DFT results

compound; case; method; remark; relative energy (polar phase set to zero) [meV per 5-atom cell]
α-In2Se3-type monolayer AlInTe3 (Te-Al-Te-In-Te, bottom to top); opposite-polarity state, independently optimized lattice, zero at the polar form with the fourfold cation beneath; DFT (PBEsol); "not checked against measurements; the gap closes away from the polar form, so it's sensitive to the k-mesh"; -87.77
an α-In2Se3-type monolayer of AlGaSe3 (Se-Al-Se-Ga-Se from the bottom); the polar form is the one with its fourfold metal below, in a form that is polar, but stacked as AbBaC, on the polar form's lattice; r2SCAN meta-GGA; not checked against measurements; -5.40